First-principles data

| crystal | symmetry | system | theory | electron affinity [eV] |
|---|---|---|---|---|
| MoTe₄W | Cm | isolated sheet, 1L | PBE | 3.69 |